compound, space group, functional, formation energy from the elements [eV per atom]
L21-AlTiNi2, -, r2SCAN meta-GGA, -0.64
CaFe2Sb2P6O24, "R-3, #148", r²SCAN+U, -2.32
Mg3Nb2O8, Cmce, r2SCAN meta-GGA, -2.95
GdHf16Ta(CN2)9N18, P3, r2SCAN meta-GGA, -1.26